Calculations on BaSmFe2O5 (P4/mmm) with PBEsol yield a ΔE_f of -2.2 eV atom⁻¹.
With r²SCAN, we obtain for EuCuTeF (P4/nmm) an average volume per atom of 20 Å³ per atom.
With r2SCAN+SOC, we obtain for Mg2TiVIr2Zn2 (P-4m2) a theoretical energy band gap of 0.0 eV.
Calculations on ScZrP2 (R-3m) with r²SCAN yield a softest optical mode frequency at q = 0 (negative if unstable) of 172.3 1/cm.
Calculations on Ta2HfS2Se4 (P3m1) with r2SCAN+D3(BJ) yield an optical reflectance for 589 nm light of 25.77 %, an index of refraction n for 589 nm light of 2.918, an absorption index k at 589 nm of 0.611, an index of refraction n for 193 nm light of 2.216 and an absorption index k at 193 nm of 1.981.
Calculations on AuCl3 (P2_1/c) (sheared by +1.5% between the [001] and [010] axes) with HSE06+D3(BJ) yield a threshold energy for strong absorption (10 per micrometer) of 2.816 eV, an optical reflectance for 589 nm light of 16.78 %, an index of refraction n for 589 nm light of 2.388, an absorption index k at 589 nm of 0.000, an index of refraction n for 193 nm light of 0.914 and an absorption index k at 193 nm of 0.224.
With LDA, we obtain for Ti2FeN (P6_3/mmc) (remark: doubtful) an incompressibility of 237 GPa.
Calculations on Sr5LaN4 (C2/m) with PET-MAD-S 1.6 (machine-learned potential) yield an average volume per atom of 24 Å³ per atom.
With PBEsol, we obtain for NbCr4Al3 (P4/mmm) (remark: doubtful) a magnetocrystalline anisotropy energy E_MCA (positive favors an easy axis) of 0.027 meV per atom and a MAE density (easy axis if positive) of 0.315 MJ/m³.
Calculations on UV2 (Fd-3m) with MACE-MPA-0 (machine-learned potential) yield a softest optical mode frequency at q = 0 (negative if unstable) of 47.59 1/cm.
Calculations on SrYF5 (C2/c) with BLYP yield a theoretical energy band gap of 7.3 eV.
Calculations on Ta2W3Mo2 (R-3m) with SCAN+rVV10 yield an average volume per atom of 16 Å³ per atom.